DFT results

We ran DFT (PBEsol) on Pb2Se3S (Fmm2) (remark: doubtful: the cell and its end members may not have kept one structure) and found that its mixing energy relative to PbSe2 and PbS2 in the I4/mcm structure is 10.22 meV/atom.